DFT results

crystal & space group & theory & result \\
\hline
NiAu2GaO6 & C2/c & r2SCAN+U & rms displacement u$_{rms}$ of Ni along [100] at T = 298 K 0.056 Å; rms displacement of Ni along the b axis at 298 K 0.057 Å; Ni c-axis RMS displacement at 298 K 0.071 Å; rms displacement u$_{rms}$ of Au along [100] at T = 298 K 0.054 Å; rms displacement of Au along the b axis at 298 K 0.055 Å; Au c-axis RMS displacement at 298 K 0.066 Å \\
monoclinic rubidium tetrachloroaurate(III) & C2/c, #15 & r2SCAN+rVV10 & rms displacement u$_{rms}$ of Rb along [100] at T = 298 K 0.201 Å; rms displacement of Rb along the b axis at 298 K 0.166 Å; Rb c-axis RMS displacement at 298 K 0.176 Å; rms displacement u$_{rms}$ of Au along [100] at T = 298 K 0.170 Å; rms displacement of Au along the b axis at 298 K 0.138 Å; Au c-axis RMS displacement at 298 K 0.133 Å \\